Computed values

| Crystal | Space group | Case | Functional | Remark | Result | lab value |
|---|---|---|---|---|---|---|
| Hf₃S₂SeTe₃ | Cm | Ta_Hf defect (next to 2 S, 1 Se and 3 Te), site fraction 1/9 | r²SCAN+D3(BJ) | - | a-axis length 14.93 Å; unit cell dimension b 3.774 Å; cell length c 9.107 Å; average distance from the dopant site to its 6 nearest neighbors 2.670 Å; ΔV_atom/V_atom -1.749 % | - |
| Ra₂GeO₄(001) | I4/mmm | d_slab = 6.7 Å | hybrid DFT (HSE06) | - | computed energy band gap 2.79 eV | - |
| Cu3Au-type SnPd₃ | - | Mo_Pd defect, site fraction 1/24 | DFT (LDA) | - | computed energy of the lowest unoccupied state relative to the highest occupied state 0.000 eV | - |
| C49 ZrSi₂ | - | Sc_Zr defect, doped with 25% scandium | DFT (r2SCAN) | - | a-axis length 3.697 Å; unit cell dimension b 14.88 Å; cell length c 3.658 Å; average distance from the dopant site to its 10 nearest neighbors 2.810 Å; ΔV_atom/V_atom 0.099 % | - |
| SnGe₁₁ | Cm | Sb_Sn defect, site fraction 1/4 | hybrid DFT (HSE06) | doubtful: it includes the strain energy of another functional's geometry | substitutional energy 0.69 eV | - |
| RuCr₂V₃ | P4/mmm | - | hybrid DFT (HSE06) | - | computed energy band gap 0.00 eV | - |
| AuLa₅(110) | P4/mmm | d_slab = 7.9 Å | DFT-PBEsol | - | γ_surf 0.81 J m-2 | - |
| Cs2TeCl4Br2 | I4/mmm | (100) surface, 3.8 Å film | DFT (r2SCAN) | - | γ_surf 0.12 J m-2 | - |
| monoclinic ZrO₂(110) | - | d_slab = 3.6 Å | r²SCAN+D3(BJ)-ATM | - | γ_surf 1.34 J m-2 | ZrO2 (monoclinic, P21/c): mean surface energy 2.9 J/m² (surface enthalpy, hydrated surface, averaged over facets, calorimetry on nanoparticles) |
| CoTeBr | Cm | neutral v_Te defect, 36-atom host supercell, chemical potentials taken from the elemental phases | DFT (r2SCAN) | doubtful: it includes the strain energy of another functional's geometry | defect formation energy 1.57 eV | - |
| NdTeCl(001) | P4/nmm | d_slab = 8.0 Å | PBEsol+SOC | - | magnetic moment per atom 1.00 Bohr magnetons per atom | - |
| Pt₂Ti₃Si₃ | Cmcm | Nb_Ti defect (15-fold site), site fraction 1/18 | r²SCAN-L | doubtful: it includes the strain energy of another functional's geometry | substitutional energy 0.33 eV | - |